Computed values

Task: estimate the RPBE//rev-vdW-DF2 result for AlBr<sub>2</sub>* → AlBr* + Br* over the clean Al-terminated D023-ZrAl<sub>3</sub>(110) surface.
Answer: barrier height from the adsorbed reactant to the transition state 0.21 eV